Calculated properties

Task: estimate the HSE result for HfO2 (polar orthorhombic, No. 29) doped with Mg and Mo on 3.12% and 3.12% of the cation sites respectively (stress-free, one quasi-random Hf30MgMoO64 cell) (remark: not checked against measurements).
Answer: lattice constant a 5.248 Å, lattice constant b 5.026 Å and lattice constant c 5.058 Å

Q: What does GGA-PBEsol give for zinc blende GaN co-doped with 8.33% Sr and 8.33% Ge on the cation sites (stress-free, one quasi-random Ga40Sr4Ge4N48 cell) (remark: not checked against measurements)?
A: The lattice constant a is 4.574 Å.

Task: estimate the GGA-PBEsol result for layered hexagonal phase of AlN containing boron at 4.17% and lanthanum at 4.17% of the cation sites, constrained to stay flat (stress-free, one quasi-random Al44B2La2N48 cell) (remark: not checked against measurements).
Answer: lattice constant a 3.331 Å and lattice constant c 4.243 Å

Q: What does r²SCAN give for polar orthorhombic (Pca21) ZrO2 with Si on 3.12% of the cation sites and Ce on 3.12% of the cation sites (stress-free, one quasi-random Zr30SiCeO64 cell) (remark: not checked against measurements)?
A: The lattice constant a is 5.309 Å, the lattice constant b is 5.073 Å and the lattice constant c is 5.099 Å.